- N_O with an additional H near the a-SiO$_{2}$/a-InGaZnO$_{4}$ interface, model 2, at a depth of 3.5 Å in amorphous InGaZnO$_{4}$ from interface 2: HSE06 (remark: one site in one model; includes a wider rearrangement of the stack; an unsure charge correction; its depth differs with its charge; the passivant doesn't stay bonded at the defect; not checked against measurements) binding energy (positive if bound) relative to interstitial H 5.0 Å into the amorphous InGaZnO4 (Fermi level at the VBM of amorphous InGaZnO4) -0.39 eV